First-principles data

We ran DFT-r2SCAN on I migration by the interstitial mechanism in TiSi2 (space group Cmcm) (at rest I takes a site of Si and pushes that atom out, at the highest saddle for diffusion in three dimensions, I next to 2 Ti and 5 Si, host Si displaced off the lattice sites) and found that its vibrational energy ħω of I in the fixed host (lower of two modes across the path) is 22 meV and its vibrational energy ħω of I in the fixed host (higher of two modes across the path) is 32 meV.
When a bismuth atom occupying a zinc lattice site (Bi_Zn) in ZnSe is calculated with DD-RSH-CAM (remark: a charge may not be stable; a further charge may be stable; a lower state may be missing), the highest stable charge is 2 e.
When the band of the O-H stretch of weakly hydrogen-bonded OH bonded to Si (the higher in wavenumber of 2 such; 2 modes per cell) at the reacting site after the step O-SiMe3* + AlCl3 → O-AlCl2* + SiMe3Cl (earlier: SiMe3(NMe2) binds at O-H and loses NMe2 as HNMe2) on hydroxylated α-cristobalite SiO₂(101) (single silanols, 4.9 OH/nm²) (supercell cross-section 1.6 nm²) is calculated with rev-vdW-DF2 (remark: the product may have lower forms), the mean length of the stretching bonds is 0.977 Å.
We ran r²SCAN on r²SCAN+rVV10 geometries on the (010) 180° domain wall in orthorhombic Pca21 Hf₀.₉₂₉Si₀.₀₇₁O₂ (tetragonal mode changing sign across the wall, no offset between polar layers, locally Pbca, one random occupation of a 168-site cell) (remark: not checked against measurements) and found that its wall energy is 29 mJ/m².
We ran r²SCAN+rVV10//rev-vdW-DF2 on atomic I adsorbed on Ru(0001) precovered with 1.9 (MeCp) per nm² (cell cross-section 1.59 nm^2) (remark: the same calculation in rev-vdW-DF2 missed its lab check on clean surfaces) and found that its adsorption energy (negative if bound) is -3.89 eV.
We ran r²SCAN ΔSCF on HSE06 geometries on an O atom (bonded to 2 Si at 1.63 Å with an angle of 131°; 2.2 Å from the defect's centre; 0.8 Å into the 4H-SiC from the interface) at a Si vacancy (charge -1; spin moment 1 μB; 2.2 Å into the 4H-SiC from the interface) in a stack of SiO₂/4H-SiC(112̄0) (remark: atoms' shifts narrowly missed their lab check; one small model of the interface; the mean of any spin-split line; includes a wider rearrangement of the stack; atoms move off their sites; includes this model's interface dipole) and found that its core-level O 1s binding-energy shift (relative to the mean line inside the amorphous SiO2 without the defect) is -1.38 eV.
We ran rev-vdW-DF2 on SiH3 adsorbed on Ni/Si-terminated NiSi(111) precovered with 1.3 iPr-amd per nm² (1.54 nm² cell, iPr-amd: N,N'-diisopropylacetamidinate) and found that its shortest bond from adsorbate Si to surface Si is 2.34 Å and its Si-H bond length within the adsorbate is 1.50 Å.
When rock salt Al0.75Sc0.25N with Be on 8.33% of the cation sites and O on 8.33% of the anion sites (stress-free, one quasi-random Al32Sc12Be4N44O4 cell) is calculated with DFT-r2SCAN (remark: the same calculation in r2SCAN+rVV10 missed its lab check), the energy relative to the wurtzite phase is 204.3 meV per formula unit.
When a missing boron atom paired with a magnesium atom occupying a boron lattice site (V_B–Mg_B) in c-BN (charge -1, spin 1/2, about C1 symmetry, nucleus: N with 4 B at 1.55 to 1.58 Å, 2.42 Å from the atom with the most spin) is calculated with PBEsol on HSE06 geometries (remark: the ground state is unsure), the isotropic ¹⁴N hyperfine coupling a is 4.97 MHz, the axial ¹⁴N hyperfine coupling b (A∥ = a + 2b) is 2.09 MHz, the quadrupole coupling eQVzz/h of ¹⁴N is 0.12 MHz and the net spin on the atom (in its Voronoi cell) is 0.033 electrons.
We ran RPBE//rev-vdW-DF2 on SiH₂I₂* on Si-terminated Mo₃Si(110) precovered by PF₃* at 3.7 nm⁻² (cell cross-section 1.35 nm^2) (remark: the same calculation in rev-vdW-DF2 missed its lab check on clean surfaces; the layer rearranges into a higher form than its reference, and a lower one may exist) and found that its adsorption energy (negative if bound) is 1.04 eV.
When a substitutional cobalt atom (Co_Ge) in Ge (at the measured lattice, charge -2, spin 3/2, about Td symmetry, nucleus: Ge with 1 Co at 2.35 Å and 3 Ge at 2.45 Å, 2.35 Å from the atom with the most spin, mean of 4 alike) is calculated with DD-PBE0 on HSE06 geometries (remark: the isotropic part lacks core polarization), the isotropic ⁷³Ge hyperfine coupling a is -12.9 MHz and the axial ⁷³Ge hyperfine coupling b (A∥ = a + 2b) is -0.43 MHz.
We ran r²SCAN + one-dimensional multiphonon theory with HSE06 coupling on a missing indium atom paired with a silicon atom occupying a gallium lattice site (V_In–Si_Ga) in InGaZnO₄ (space group P2/m, No. 10) (ordered-cation cell, In site, coordination number 6 (O), d_avg = 2.19 Å, M = 2 μB (q = 0), M = 1 μB (q = -1)) (remark: one charge is never the lowest (negative U); the same atoms are lower as another defect; from an extrapolated curve; near or past the s-wave limit, so it only shows fast capture; such values missed their lab check badly, and real capture can be far faster) and found that its direct multiphonon capture cross-section at 300 K (hole capture at charge -1) is 3.4e-14 cm².
When HCOO coadsorbed with EtCp on Ir(111) (EtCp preadsorbed at 1.9 nm⁻²) (cell cross-section 1.61 nm^2) is calculated with rev-vdW-DF2, the net Bader charge on the adsorbate is -0.57 e, the work function change on adsorption is 0.03 eV and the highest harmonic wavenumber of the adsorbate is 2919 cm-1.
We ran DFT-HSE06 on a zirconium atom occupying an aluminum lattice site paired with a calcium atom occupying an aluminum lattice site (Zr_Al–Ca_Al) in alpha-Al₂O₃ (space group R3̄c, No. 167) (charge -1, spin 1/2, about C3 symmetry, nucleus: O with 4 Al at 1.83 to 1.99 Å, 4.36 Å from the atom with the most spin, mean of 3 alike) and found that its principal ¹⁷O hyperfine value (smallest in size) is -1.11 MHz, its principal ¹⁷O hyperfine value (middle in size) is -1.15 MHz, its principal ¹⁷O hyperfine value (largest in size) is -1.81 MHz and its core-polarization part of the isotropic ¹⁷O hyperfine coupling is 0.06 MHz.
When one Kr atom in a-MgSiO₃ (at one cell's bottleneck, in a ring of 2 Mg, 3 Si and 5 O atoms, centred 1.69 Å from the nearest atom of the undisturbed glass, closest contact Kr to O 2.57 Å) is calculated with r²SCAN+rVV10 (remark: not checked against measurements; a learned potential made the glass; bonds of the glass change; counted from a lower form of the glass), the barrier to permeation (highest point of the easiest path through the glass, relative to the free gas) is 4.12 eV, the barrier to diffusion (highest point of the easiest path through the glass, relative to the lowest site) is 4.10 eV and the zero-point correction to the barrier to permeation is 0.03 eV.
When La,Nb-codoped polar orthorhombic HfO₂ (Pca2₁) with 6.25% La and 6.25% Nb on the cation sites ((001) film, 0% biaxial strain, Hf₂₈La₂Nb₂O₆₄ SQS cell, homogeneous polarization switching via the tetragonal phase) is calculated with r²SCAN+rVV10 (remark: this method missed its lab check; real films switch at far lower fields), the intrinsic coercive field from the path's steepest slope (forward) is 12.8 MV/cm and the intrinsic coercive field from the path's steepest slope (backward) is 14.1 MV/cm.
When Nb_Ta substitutional defect in amorphous Ta₅₀Si₂₀N₃₀ (site average) is calculated with PBEsol on r²SCAN geometries (remark: not checked against measurements; a learned potential made the glass), the substitution energy (against bulk Nb and bulk Ta) is -0.15 eV.
When a B atom (in B2H5; bonded to 4 H and B) of the adsorbed product of the step B2H6 → H* + B2H5* (B2H6 dissociates at its B-H bond) on adsorbate-free Co(0001) (surface coverage 1.19 nm⁻²) is calculated with RPBE ΔSCF on r²SCAN+rVV10 geometries (remark: not checked against measurements; the product may have lower forms), the core-level B 1s binding-energy shift (relative to B bonded to 4 H and B in gaseous B2H6, after adding the adsorbate-free surface's work function) is -3.39 eV.
When Al(N(CH3)2)2(Me-amd) adsorbed on Al-terminated RuAl(100) (Me-amd: N,N'-dimethylacetamidinate) is calculated with detailed balance with unit sticking on r²SCAN+rVV10//rev-vdW-DF2 (remark: the same calculation in rev-vdW-DF2 missed its lab check on binding energies), the log10 of the desorption rate constant in s⁻¹ (300 °C) is -2.0 and the log10 of the desorption rate constant in s⁻¹ (400 °C) is 1.8.
We ran DFT-r2SCAN on Mg on Ga's site next to Si on Ga's site in β-Ga2O3 (space group C2/m) (charge 0, on the Ga site with 6 O at 1.94 to 2.07 Å and the Ga site with 4 O at 1.84 to 1.87 Å) (remark: such values missed their lab check, which had only other elements) and found that its initial-state Ga 2p binding-energy shift from the perfect crystal (one atom 2.7 Å from the defect's centre, the lower in value of 2 sorts there) is -0.03 eV, its initial-state Ga 2p binding-energy shift from the perfect crystal (one atom 2.7 Å from the defect's centre, the higher in value of 2 sorts there) is 0.18 eV, its initial-state Ga 2p binding-energy shift from the perfect crystal (one atom 4.0 Å from the defect's centre) is 0.29 eV, its initial-state Ga 2p binding-energy shift from the perfect crystal (one atom 4.1 Å from the defect's centre) is -0.26 eV and its initial-state Ga 2p binding-energy shift from the perfect crystal (one atom 4.6 Å from the defect's centre) is -0.21 eV.
When an ordered monolayer of the alcohol C12H26O (R-OH → RO* + ½ H2, R = dodecyl) on bare Au(111) substrate (5.49 × 10¹⁴ molecules/cm², 2 per cell) is calculated with rev-vdW-DF2 (remark: not checked against measurements; without the herringbone reconstruction), the reaction energy per molecule (from the uncoated surface and the gas, negative if favourable) is -0.11 eV, the reaction energy per area (from the uncoated surface and the gas, negative if favourable) is -0.6 eV/nm² and the work function of the uncoated surface is 5.47 eV.
When an adsorbed Ir monomer on ML 1T-HfS₂ is calculated with r²SCAN+rVV10, the distance to the nearest S atom (at its lowest site) is 2.28 Å, the height above the clean surface's outermost atom (at its lowest site) is 0.51 Å, the Bader charge (at its lowest site) is -0.11 e and the magnitude of its Hirshfeld spin moment (at its lowest site) is 0.60 μB.
We ran DFT-HSE06 on a phosphorus atom occupying a silicon lattice site paired with a germanium atom occupying a silicon lattice site (P_Si–Ge_Si) in β-Si₃N₄ (space group P6₃/m, No. 176) (spin magnetic moments of 0 and 1 μB in charge states +1 and 0, respectively) (remark: one charge is never the lowest (negative U)) and found that its transition level above valence band (+1/0) is 4.59 eV and its transition level below conduction band (+1/0) is 1.18 eV.
When an O atom (bonded to 1 In and 2 Ga; to 1 In and 3 Ga without the defect; 3.13 Å from the defect) at an O vacancy (charge 0; the missing O was bonded to 3 Ga; nearest metals Ga at 1.5 Å, Ga at 2.0 Å, Ga at 2.1 Å, In at 3.5 Å and Ga at 3.7 Å) in amorphous oxide of In and Ga in the atomic ratio 1:5 is calculated with DFT-r2SCAN (remark: not checked against measurements; a learned potential made the glass; with the core hole its sign may differ), the initial-state O 1s binding-energy shift (relative to its element's mean in the defect-free film) is 0.64 eV and the initial-state O 1s binding-energy shift (relative to the same atom without the defect) is -0.46 eV.